Calculated properties

Compound	Space group	Case	Theory	Remark	Result
NbN	P-6m2	Cr on Nb's site	PBEsol on r²SCAN geometries	not checked against measurements	solution energy of Cr relative to bulk Cr and bulk Nb 1.87 eV
clean rutile TiO<sub>2</sub> (110) surface	-	ordered monolayer of the alcohol C18H38O (R-OH → RO* + H*, R = octadecyl, H* on a surface anion), 2.61 × 10¹⁴ molecules/cm², 1 per cell	rev-vdW-DF2	sensitive to the slab's thickness	number of tail bonds in the gauche conformation 0 per cell; average number of bonds to the surface 1 per molecule; adsorbate oxygen to surface titanium bond length 1.83 Å
carbon in-diffusion at the N-terminated ε-TaN(10-11) surface	-	1.2 C/nm², most stable surface site → most stable subsurface site within the top 2.15 Å	RPBE + harmonic transition-state theory on rescaled rev-vdW-DF2 geometries and vibrations	not checked against measurements; rough, as the saddle is mainly a motion of other atoms	common logarithm of the first-order rate constant (s⁻¹) at 200 °C -4.8; common logarithm of the first-order rate constant (s⁻¹) at 300 °C -1.7; common logarithm of the first-order rate constant (s⁻¹) at 400 °C 0.4
hydroxylated α-Al2O3(0001), with 15.3 bridging OH per nm²	-	O atom (in C4H10AlO4; bonded to 2 O) of the adsorbed product of the step O-AlMe(OiPr)* + O3 → O-Al(OiPr)(OOOMe)* (earlier: AlMe2(OiPr) monomer binds at O-H and loses Me as CH4), coverage 0.73 per nm²	HSE06 ΔSCF on r²SCAN+rVV10 geometries	its lab check passed, but had no case like this; the product may have lower forms; less sure, as electrons probably drifted into a level that the hole pulls down	E<sub>B</sub>(O 1s) (adsorbate-free surface E<sub>vac</sub> = 0, calibrated to one experimental line) 538.84 eV; ΔBE(O 1s) vs. the substrate peak 4.68 eV
(0001)-oriented wurtzite-type Al<sub>0.86</sub>Sc<sub>0.14</sub>N between Co(0001) electrodes at zero bias	-	8 cation layers thick, ordered alloy with zigzag minority-cation chains, hcp Co strained to match the film, single domain, abrupt interfaces	RPBE on r²SCAN+rVV10 geometries	not checked against measurements; an electrode reconstructed	out-of-plane internal field E<sub>int</sub> in the film (positive if parallel to the polarization) 1.3 MV/cm
surface of dried amorphous SiO<sub>2</sub>, with exposed Si atoms under strain and 1.4 free OH per square nanometre	-	Ta atom (bonded to 5 N, and to O of the surface) of intact adsorbed Ta(NMe2)5, coverage 0.69 × 10¹⁴ cm⁻²	PBEsol ΔSCF on r²SCAN+rVV10 geometries	not checked against measurements; one small patch, and a learned potential made the glass; the surface is metastable, as it has a lower form; at best metastable, as a reacted form is lower; less sure for a transition metal in a compound	core-level Ta 4f7/2 binding-energy shift relative to Ta bonded to 5 N in gaseous Ta(NMe2)5 1.88 eV
a-In–Ga–Zn–O with cation ratio In:Ga:Zn = 5:1:6	-	In atom (bonded to 5 O; to 6 O without the defect; 3.50 Å from the defect) at interstitial H (charge -1; as H on metal; nearest metals In at 1.8 Å, In at 1.9 Å, In at 2.8 Å, Ga at 3.1 Å and In at 3.5 Å)	r²SCAN	not checked against measurements; a learned potential made the glass; usually not the lowest form at this charge; includes a lasting rearrangement of the glass; without the cell's charged background, about 0.2 eV higher per unit of positive charge; with the core hole its sign may differ	initial-state In 1s core-level shift (CLS) from the mean In binding energy in the defect-free film -0.43 eV; initial-state In 1s core-level binding energy shift relative to the same atom in the defect-free structure 0.13 eV
(0001) face of beta-Si<sub>3</sub>N<sub>4</sub> bearing 6.0 NH<sub>2</sub> and 6.0 NH species per square nanometre	-	O atom (in a molecule with no bond to the surface; bonded to C and Si; one of 4 alike) of intact adsorbed Si(OEt)4, coverage 0.67 × 10¹⁴ cm⁻²	HSE06 ΔSCF on r²SCAN+rVV10 geometries	its lab check passed, but had no case like this	E<sub>B</sub>(O 1s) (adsorbate-free surface E<sub>vac</sub> = 0, calibrated to one experimental line) 537.02 eV
3C-SiC	F-43m	Au on Si's site, net spin 3 μB at charge 0 and 2 μB at charge -1	HISS	the spin is unsure; such barriers missed their lab check, and real ones can be far lower	Marcus barrier for electron capture in charge state 0 0.26 eV
surface-fluorinated monoclinic HfO<sub>2</sub>(-111) (F coverage: 18.3 atoms/nm²)	-	reaction Hf(dmae)3* + F* → Hf vacancy + HfF(dmae)3(g) (dmae = 2-dimethylaminoethoxide) at a top Hf atom (originally bonded to 6 F; already out on the surface, 6.3 Å from its lattice site), rebuilt surface geometry, in-plane cell area 1.31 nm²	ωB97M-V//r²SCAN+rVV10	not checked against measurements; crowded by its periodic images; the surface has many rebuilt forms, and lower ones may exist; the surface is metastable, as it has a lower form	E<sub>des</sub> of the etch product 3.98 eV
a-In–Ga–Zn–O with cation ratio In:Ga:Zn = 5:1:3	-	O atom (bonded to 2 In and 2 Zn at 1.90 to 2.18 Å), quenched, defect-free, sample ID 6	HSE06 on r²SCAN geometries	such values missed their lab check; a learned potential made the glass	¹⁷O quadrupole coupling C_Q (eQV_zz/h) 1.23 MHz
Ga_Si near the Si<sub>3</sub>N<sub>4</sub>/Al<sub>0.25</sub>Ga<sub>0.75</sub>N heterointerface on the polar faces	-	4.0 Å into the amorphous Si3N4 from interface 1, the metal face, (0001), of Al0.25Ga0.75N against Si3N4, at a site bonded to 4 N, Fermi level at the VBM of Al0.25Ga0.75N, against α-Ga and Si	HSE06	one site in one model; a hybrid's energy for a metal is a doubtful reference; not checked against measurements	E<sub>f</sub> (q = 0) 4.12 eV; E<sub>f</sub> (q = -1) 5.11 eV